Simulation summary

[a mean-field microkinetic model on r2SCAN+rVV10//rev-vdW-DF2 (worse than guessing on published processes)] thermal ALD of TiSi2 on Si-terminated C54-TiSi2(111) from Ti(N(CH3)2)2Cl2, then Si3H8, doses: 10 Pa for 2 s then 100 Pa for 10 s, with 5 s purges (remark: this model missed its lab check; growth from the precursor alone may be false; the model has no sink for the precursor's carbon, so any that stays limits growth; some by-products' volatility is assumed; saturation is unsure, as dense layers rebuild the surface; no growth of TiSi2, with solid SiC favoured; that may be false, as this functional puts deposition too far uphill; the precursor alone deposits more if its residues can form a compound): net Si loading per cycle at T = 300 °C = 0.00 atoms/nm², net Ti loading per cycle at T = 300 °C = 0.00 atoms/nm², net Si loading per cycle at T = 400 °C = 0.0062 atoms/nm², net Ti loading per cycle at T = 400 °C = 0.00 atoms/nm²